Calculated properties

Crystal & System & Method & Remark & Stable charge state across the 4H-SiC band gap [e] \\
\hline
O vacancy near where SiO$_{2}$ meets the (11-20) face of 4H-SiC & 0.6 Å into the amorphous SiO2 from interface 1, at a site bonded to 2 Si & TASK & one site in one model; shallow levels aren't counted & 0.00 \\